HSE06 hybrid DFT predicts that ordered Cs0.5K1.5Se (space group Pmc2_1) has a calculated smallest direct band-gap energy Eg,dir of 3.01 eV and a calculated E_gap with SO coupling of 2.94 eV.
r2SCAN+rVV10 predicts that Ba6Bi3Sb (space group P2_1/c) has an E_above_hull of 89 meV atom⁻¹, a cohesive energy Ec of 3.50 eV atom⁻¹, a mass density of 5.32 g cm⁻³ and a formation enthalpy with spin-orbit coupling of -1.113 eV atom⁻¹.
r2SCAN+rVV10 gives KNa2PuI6 (space group R3) an absolute value of the spin moment μS at the Pu site (SOC included) of 4.76 μB and a net spin moment μS from a spin-orbit calculation of 4.87 μB per formula unit.
r2SCAN meta-GGA gives LaZrSn (space group I4/mmm) a plasma frequency ωp of 2.57 eV, an rms band velocity at the Fermi level of 4.16 ×10⁵ m/s, a resistivity–mean free path product (ρλ) of 32.8 ×10⁻¹⁶ Ω m², a ħω_p,min of 1.49 eV, a maximum Drude plasma frequency of 2.97 eV and a ρ0λ along the best axis of 24.6 ×10⁻¹⁶ Ω m².
HSE06 hybrid DFT gives CuGaF6 (space group R-3) a calculated band-gap energy of 3.90 eV.
r2SCAN+rVV10 shifted to the HSE06 gap gives SrAtF (space group P4/nmm) an ordinary refractive index at 589 nm of 2.08 and a refractive index along the c axis at 589 nm of 1.99.
r2SCAN meta-GGA gives Ni8As (space group I4/mmm) a logarithmic volume derivative of the magnetic moment of 1.47 and a K of 207 GPa.
r2SCAN meta-GGA predicts that CrIr8 (space group I4/mmm) has an enthalpy of formation of -0.09 eV atom⁻¹.